{"compound": "NaZnB2O4F", "space_group": "P21", "method": "HSE06 hybrid DFT", "calculated VBM–CBM gap [eV]": 5.72}
{"compound": "Mg₅Au₅Sn₇", "space_group": "P3m1, trigonal", "method": "r2SCAN meta-GGA", "calculated VBM–CBM gap [eV]": 0.00}
{"compound": "CsTl2NbSe4", "space_group": "I-42m", "method": "HSE06 hybrid DFT", "calculated VBM–CBM gap [eV]": 2.72}
{"compound": "LuMg2AlTe5", "space_group": "R-3m", "method": "HSE06 hybrid DFT", "calculated VBM–CBM gap [eV]": 0.11}
{"compound": "AcGeO₂N", "space_group": "P2₁, monoclinic", "method": "HSE06 hybrid DFT", "calculated VBM–CBM gap [eV]": 4.22}
{"compound": "Ta2VRe", "space_group": "Fm-3m", "method": "r2SCAN meta-GGA", "calculated VBM–CBM gap [eV]": 0.00}
{"compound": "Ti₂Be₃Ga", "space_group": "R-3m, rhombohedral", "method": "r2SCAN meta-GGA", "calculated VBM–CBM gap [eV]": 0.00}
{"compound": "CoO(OH)", "space_group": "Pmn2₁, orthorhombic", "method": "r2SCAN+rVV10", "calculated VBM–CBM gap [eV]": 1.24}
{"compound": "cubic SrTiO3", "space_group": "Pm-3m", "experiment": "band gap 3.2 eV (bulk)", "method": "DD-r2SCANH with spin-orbit coupling", "calculated VBM–CBM gap [eV]": 3.73}
{"compound": "VClF", "space_group": "I4₁md, tetragonal", "method": "r2SCAN+U", "calculated VBM–CBM gap [eV]": 3.21}
{"compound": "Ag2Se", "space_group": "Pm-3m", "experiment": "Ag2Se (β, orthorhombic, P212121): band gap 0.15 eV (bulk)", "method": "DFT (PBE)", "calculated VBM–CBM gap [eV]": 0.36}
{"compound": "Lu2CO", "space_group": "R-3m", "method": "r2SCAN meta-GGA", "calculated VBM–CBM gap [eV]": 0.00}
{"compound": "RbTi(CO₃)₂", "space_group": "P-4n2, tetragonal", "method": "r2SCAN+rVV10", "calculated VBM–CBM gap [eV]": 0.64}
{"compound": "R-Nb₂O₅", "experiment": "Nb2O5 (phase not stated): band gap 3.48 eV", "method": "HSE06 hybrid DFT", "calculated VBM–CBM gap [eV]": 3.69}
{"compound": "PaO₂I", "space_group": "P-3m1, trigonal", "method": "HSE06 hybrid DFT", "calculated VBM–CBM gap [eV]": 1.17}
{"compound": "TlBa₂SbO₆", "space_group": "C2/m, monoclinic", "method": "HSE06 hybrid DFT", "calculated VBM–CBM gap [eV]": 1.49}
{"compound": "Li3TlF6", "space_group": "R3", "method": "HSE06 hybrid DFT", "calculated VBM–CBM gap [eV]": 5.24}
{"compound": "PbCdOCl2", "space_group": "C2/m", "method": "DD-r2SCANH with spin-orbit coupling", "calculated VBM–CBM gap [eV]": 4.52}
{"compound": "Li₂PbSiS₄", "space_group": "I-42m, tetragonal", "experiment": "band gap 2.51 eV (tetragonal)", "method": "r2SCAN+rVV10", "calculated VBM–CBM gap [eV]": 2.65}
{"compound": "Co₂Zn₃", "space_group": "P4₁32, cubic", "method": "r2SCAN meta-GGA", "calculated VBM–CBM gap [eV]": 0.00}
{"compound": "BaAgH₃", "space_group": "Pm-3m, cubic", "method": "HSE06 hybrid DFT", "calculated VBM–CBM gap [eV]": 0.00}
{"compound": "Na₂LiVO₄", "space_group": "I-42m, tetragonal", "method": "HSE06 hybrid DFT", "calculated VBM–CBM gap [eV]": 5.44}
{"compound": "RaAl₂Se₄", "space_group": "C222, orthorhombic", "method": "HSEsol", "calculated VBM–CBM gap [eV]": 2.42}
{"compound": "ZrRhAs", "space_group": "F-43m", "method": "r2SCAN meta-GGA", "calculated VBM–CBM gap [eV]": 1.48}
{"compound": "TlZnF₃", "space_group": "Pm-3m, cubic", "method": "HSE06 hybrid DFT", "calculated VBM–CBM gap [eV]": 5.09}
{"compound": "RbAg2PO4", "space_group": "I-42m", "method": "HSE06 hybrid DFT", "calculated VBM–CBM gap [eV]": 2.71}
{"compound": "SbCl₅", "space_group": "P6₃/mmc, hexagonal", "method": "HSE06 hybrid DFT", "calculated VBM–CBM gap [eV]": 2.66}
{"compound": "CmBO3", "space_group": "Pnma", "method": "HSE06 hybrid DFT", "calculated VBM–CBM gap [eV]": 5.75}
{"compound": "ordered K₁.₅Li₀.₅S", "space_group": "R32, rhombohedral", "method": "HSE06 hybrid DFT", "calculated VBM–CBM gap [eV]": 3.40}
{"compound": "Rb₂TlInS₄", "space_group": "C222, orthorhombic", "method": "HSE06 hybrid DFT", "calculated VBM–CBM gap [eV]": 2.05}
{"compound": "Fe3SbO4(AsO4)2", "space_group": "P1", "method": "r2SCAN+U", "calculated VBM–CBM gap [eV]": 2.16}
{"compound": "RbZnAs", "space_group": "P6₃/mmc, hexagonal", "method": "HSE06 hybrid DFT", "calculated VBM–CBM gap [eV]": 1.09}